{"compound": "gaseous WF5(OtBu)⁻", "system": "doublet, anion of: (tert-butoxo)pentafluorotungsten", "method": "ωB97X-D3(BJ)", "highest Hirshfeld spin population on one F atom": 0.06, "Hirshfeld spin population on the tert-butoxo ligand": -0.01}